Computed values

- Al2Ge2O7 (C2/c): r2SCAN meta-GGA calculated band gap 4.43 eV
- LiAsTeO6 (P-31c): r2SCAN meta-GGA net magnetization 0.00 Bohr magnetons per atom